DFT results

G₀W₀@r2SCAN (with r2SCAN's spin-orbit coupling added) gives Si4As2O11 (space group P1) a calculated lowest direct energy gap at the G0W0 level including spin–orbit interaction of 8.37 eV and a calculated difference between the direct and fundamental band gaps (G0W0+SOC) of 0.09 eV.
r2SCAN+rVV10 gives triclinic AlBe<sub>3</sub>CuTe<sub>5</sub> (space group P1, no. 1) (temperature: 300) a r2SCAN BTE lattice thermal conductivity along c at 300 K of 17.55 W/m·K.
hybrid DFT (HSE06) gives hexagonal Ge<sub>2</sub>Sb<sub>2</sub>Te<sub>5</sub> (space group P-3m1, no. 164) a calculated electronic band gap of 0.43 eV. As measured, it has an optical gap of 0.5 eV (hexagonal).
DFT-PBEsol gives tetragonal NNbV (space group P4/nmm, no. 129) a modulus of rigidity (G) of 158 GPa and a Young's modulus (Y) of 400 GPa.
r2SCAN+U gives orthorhombic O<sub>7</sub>TiV<sub>2</sub> (space group Cmmm, no. 65) an average volume per atom of 14.7 Å³/atom.
DFT (r2SCAN) gives orthorhombic BNi<sub>4</sub>Si (space group Pnma, no. 62) a modulus of rigidity (G) of 79 GPa and a Young's modulus (Y) of 214 GPa.
r2SCAN, at 0 K, by one route gives Bi2ZnTiO6 (space group Pc) a P<sub>sp</sub> of 142.8 μC cm⁻².
DFT (r2SCAN) predicts that tetragonal BiNb<sub>5</sub>O<sub>4</sub> (space group P4/mmm, no. 123) has a magnetization M of 0.00 Bohr magnetons per atom.
r2SCAN+rVV10 predicts that a (010) slab of orthorhombic As<sub>4</sub>BeCd (space group F222, no. 22) has a surface formation energy of 0.50 J/m².
AMSET without the carriers' screening of phonons (r2SCAN's bands fitted to HSE06's, with spin-orbit coupling) gives tetragonal AuCu<sub>2</sub>Se<sub>4</sub>V (space group P-42c, no. 112) a μ<sub>p</sub> from AMSET at 600 K and 10¹⁹ holes/cm³ of 41 cm2/V·s.
DFT (r2SCAN) gives trigonal CF<sub>2</sub>Y<sub>2</sub> (space group P-3m1, no. 164) a volumetric mass density of 5.15 g/cc, an energy above the lowest-energy combination of other phases of -105 meV/atom and an E<sub>coh</sub> of 6.23 eV/atom.
r2SCAN+U+rVV10 gives orthorhombic BCuF<sub>5</sub> (space group Pnma, no. 62) a volumetric mass density of 3.54 g/cc and an energy above the lowest-energy combination of other phases of -37 meV/atom.
derived from AMSET without the carriers' screening of phonons (r2SCAN's bands fitted to HSE06's, with spin-orbit coupling), and from the phonons' Boltzmann equation (r2SCAN) gives Ba2AuP (space group Fm-3m) (temperature: 300) a ZT_max (n-type, T = 600 K, κ<sub>ph</sub> scaled from 300 K) of 1.91.
DFT (r2SCAN) predicts that Mg2SnGeN4 (space group Pmn21) has an optical dielectric constant of 5.12, a frequency of the lowest Γ-point optical mode of 108 cm-1 and a wavenumber of the highest vibrational mode at the Brillouin zone center with TO–LO splitting of 773 cm-1.
r2SCAN+rVV10 gives tetragonal BiCl<sub>4</sub>Li (space group I4<sub>1</sub>/a, no. 88) a formation energy of -1.50 eV/atom.
DFT (r2SCAN) gives MgSnO2F2 (space group Pmmm) a modulus of rigidity (G) of 71 GPa and a Young's modulus (Y) of 183 GPa.
DFT (r2SCAN) gives hexagonal NiP<sub>5</sub>W<sub>4</sub> (space group P6<sub>3</sub>/mmc, no. 194) an average volume per atom of 14.1 Å³/atom.
r2SCAN+rVV10 gives La2Be3B6O15 (space group Cc) an average volume per atom of 8.4 Å³/atom.
r2SCAN with spin-orbit coupling gives tetragonal Be<sub>4</sub>Fe<sub>5</sub>RuSi<sub>6</sub> (space group I4/mmm, no. 139) a r2SCAN+SOC band gap of 0.00 eV.
DFT (r2SCAN) predicts that orthorhombic InSr (space group Fdd2, no. 43) has a K<sub>0</sub> of 30 GPa.
DFT (r2SCAN) gives Li2CuNi7TiO11 (space group P1) a calculated electronic band gap of 0.77 eV.
HSE06, with r2SCAN's spin-orbit correction predicts that orthorhombic InLuO<sub>7</sub>SbY (space group Imma, no. 74) (wavelength: 248, thickness: 2000, diameter: 50, bias: 3, gap: HSE06, bands: semilocal) has a calculated photodiode band gap of 3.92 eV.
DFT (r2SCAN) predicts that hexagonal Cu<sub>2</sub>PdTe<sub>3</sub> (space group P6<sub>3</sub>/mmc, no. 194) has an electrical resistivity at 300 K of 60.8 μΩ cm.
r2SCAN+rVV10 gives a (2-1-13) slab of rhombohedral ordered Sn<sub>0.75</sub>Ge<sub>0.25</sub>O (space group R3, no. 146) (remark: may be polar) a surface formation energy of 0.82 J/m².